First-principles data

r2SCAN+rVV10 predicts that Rb2PbSeS2 [P-1] has a Rb 4p orbital occupancy per atom of 6.0, a barycentre of the filled part of the Rb 4p band referenced to the valence band edge E_v of -9.90 eV, a Pb 6s orbital occupancy per atom of 1.4, a barycentre of the filled part of the Pb 6s band referenced to the valence band edge E_v of -8.32 eV, a Pb 6p orbital occupancy per atom of 1.9 and a Se 4p orbital occupancy per atom of 4.9. r²SCAN predicts that VMnCo4Si2 (vanadium manganese cobalt silicide) [R-3m] has a magnetization M of 1.00 Bohr magnetons per atom.